When the reaction MoO2Br2 → MoOBr2* + O* on pristine Mo(110) (1.12 nm² surface unit cell) is calculated with rev-vdW-DF2//r²SCAN+rVV10 (remark: r2SCAN+rVV10 missed its lab check on barriers; a higher saddle may lie on the way; a structure isn't fully relaxed; an unconfirmed saddle), the transition-state energy (relative to the separated reactants) is -5.00 eV.

We ran HSE06 at r²SCAN's lattice on the (N_O + Va_O) complex in InGaZnO₄ (P2/m, No. 10) (Ga and Zn ordered in rows, charge +1, Cs symmetry, local vibrational mode: the only one) (remark: its lab check passed, but had no case like this) and found that its harmonic wavenumber is 812 cm-1.

We ran harmonic transition-state theory on rev-vdW-DF2 on the reaction cyclo[C(CH2CH)CH(O)CHCHCHCH]* → cyclo[C(CHCH)CH(O)CHCHCHCH]* + H* on Ru(10-11) (remark: this method missed its lab check on barriers) and found that its log10 of the forward rate constant in s⁻¹ (200 °C) is 10.9, its log10 of the forward rate constant in s⁻¹ (300 °C) is 11.3, its log10 of the forward rate constant in s⁻¹ (400 °C) is 11.6 and its log10 of the backward rate constant in s⁻¹ (300 °C, per site at unit coverages) is 4.8.

We ran HSE06//r²SCAN+rVV10 on the reaction O(surface) + 2 HF(g) → 2 F(surface) + H2O(g) on initially bare HfO₂(-111) (monoclinic phase), 5.3 O/nm² exchanged, 2 F in for every O out (surface unit cell of 1.31 nm²) (remark: not checked against measurements) and found that its mean reaction energy (from zero up to this coverage) is -1.77 eV and its mean reaction energy (from 3.1 per nm² up to this coverage) is -1.35 eV.